1. pair of neutral K and Kr atoms in vacuum, state: lowest found, energy reference: free atoms: scalar-relativistic LDA (remark: not checked against measurements) potential energy of interaction with the atoms 2 Å apart 4.832 eV, potential energy of interaction with the atoms 2.2 Å apart 2.347 eV, potential energy of interaction with the atoms 2.4 Å apart 1.093 eV, potential energy of interaction with the atoms 2.6 Å apart 0.481 eV, potential energy of interaction with the atoms 2.8 Å apart 0.192 eV, potential energy of interaction with the atoms 3 Å apart 0.059 eV
2. NaCl-type MgO with 1 Be substituted for Mg per 16 formula units, (111) film clamped to the lattice of VN, space group Cm, pseudocubic axes a ≤ b ≤ c: r2SCAN+rVV10 (remark: not checked against measurements) unit cell parameter a 4.132 angstrom, b lattice parameter 4.132 angstrom, c-axis lattice constant 4.144 angstrom, V/f.u. 17.67 Å³, largest departure of a unit-cell angle from 90° 1.2 deg
3. GaAs, complex formed by a B substitutional on Ga and an O substitutional on As, charge -1, atom: Ga with 1 O at 1.97 Å and 3 As at 2.42 to 2.55 Å, 2.0 Å from the defect: DFT-r2SCAN ground-state Bader charge of Ga 0.92 e, Ga Bader charge variation ΔQ with respect to the perfect lattice 0.25 e
4. Si(CH₃)₃(OC(CF₃)(CHC(CF₃)(O))) adsorbate on the (111) surface of iridium: rev-vdW-DF2 (remark: this method missed its lab check) adsorption energy, with more negative values meaning stronger binding -2.08 eV, formation energy with respect to gaseous CH₄, SiH₄, H₂O, HF and H₂ 7.83 eV
5. clean (001) surface of monoclinic HfO₂, ordered monolayer of the thiol C12H10S (R-SH → RS* + H*, R = biphenyl-4-yl, H* on a surface anion), packing density 2.53 molecules/nm², 2 per supercell: optB88-vdW on rev-vdW-DF2 geometries (remark: this kind of calculation missed its lab check; such changes were mostly too negative; includes a rearrangement of the surface) ΔΦ (vacuum level shift, no band bending) -0.57 eV
6. adsorbate-free Mo (110) facet, C atom (bonded to 3 H and Hf, and to 3 Mo of the surface) of intact adsorbed HfCp2Me2, areal coverage of 0.89 per square nanometer: PBEsol ΔSCF on r2SCAN+rVV10 geometries (remark: not checked against measurements; partly dissociated, with a bond stretched by over 18%; at best metastable, as a reacted form is lower) core-level C 1s binding-energy shift (relative to C bonded to 3 H and Hf in gaseous HfCp2Me2, after adding the adsorbate-free surface's work function) 1.18 eV
7. post-reaction complex of the abstraction TiBr₄ + CH₃ → TiBr₃ + CH₃Br in the gas phase, S = 1/2: PW6B95-D3(BJ)//ωB97X-D3(BJ) (remark: not checked against measurements) ΔH_298 with respect to the isolated reactants -56.0 kJ mol⁻¹
8. gaseous TaF2(NH2)⁺, doublet, cation of: amidodifluorotantalum: ωB97X-D3(BJ) central atom–ligand distance d(Ta–F) 1.823 angstrom, tantalum–nitrogen distance 1.900 angstrom, F–Ta–F angle 128 deg, F-Ta-N bond angle 116 deg
9. pair of neutral He and Cd atoms in vacuum, lowest of the calculated electronic states: scalar-relativistic r2SCAN energy gap between the two lowest electronic configurations found at 0.7 Å 0.19 eV, energy gap between the two lowest electronic configurations found at 0.8 Å 0.41 eV, energy gap between the two lowest electronic configurations found at 0.9 Å 0.70 eV
10. a-InGaZnO₄ (low density, 5.24 g/cc), Zn atom (bonded to 5 O; 3.99 Å from the defect) at an O vacancy (charge 0; the missing O was bonded to 2 In, 1 Ga and 1 Zn; nearest metals Ga at 1.6 Å, Zn at 1.7 Å, In at 2.5 Å, In at 3.2 Å and Ga at 3.8 Å): HSE06 on r2SCAN geometries (remark: such values missed their lab check; a learned potential made the glass) electric quadrupole interaction constant C_Q(⁶⁷Zn) 7.6 MHz
11. wurtzite GaN with Ca on 8.33% of the cation sites and Si on 8.33% of the cation sites, (0001) film at -2% biaxial strain, one quasi-random Ga40Ca4Si4N48 cell, single domain: DFT (LDA) (remark: the same calculation in r2SCAN+rVV10 missed its lab check) substrate-clamped piezoelectric constant d33,f in the out-of-plane direction 1.36 pm/V
12. m-phase HfO₂ (P21/c), uncompensated V_O site fraction 1.56%, epitaxially matched to polar-phase (111) at 0% in-plane biaxial strain, oriented to minimize its own energy, Hf₃₂O₆₃ cell: r2SCAN+rVV10 (remark: the monoclinic phase is strongly distorted) ECN(Hf) 6.2, mean bond length around Hf 2.113 angstrom, ECN(O) 3.2, mean bond length around O 2.117 angstrom